Calculated properties

r²SCAN+rVV10 run on CaTe2 (I4/mcm) finished: in-plane (ab) hole effective mass = 0.24 mₑ, hole effective mass along c = 1.3 mₑ
r²SCAN+rVV10 run on Cs6ZnBr8 (R-3) finished: in-plane (ab) hole effective mass = 12 mₑ, hole effective mass along c = 16 mₑ
r2SCAN meta-GGA run on Na2Ga2GeO6 (C2/m) finished: mh* along b = 1.6 mₑ, hole mass 2° off [101] = 3.6 mₑ, hole mass 9° off [10−1] = 11 mₑ
r²SCAN+rVV10 run on C5H7N5O6 (P-1) finished: mh* (17° from b) = 3.9 mₑ, hole effective mass at 19° from the normal to the ab plane = 6.7 mₑ, hole effective mass at 17 degrees from the direction perpendicular to the bc plane = 26 mₑ